Calculated properties

| Compound | Space group | Case | Method | Work function [eV] |
|---|---|---|---|---|
| (11-20)-oriented BaPtAl2 surface | R3m | 8.7 Å film | GGA-PBEsol | 3.2 |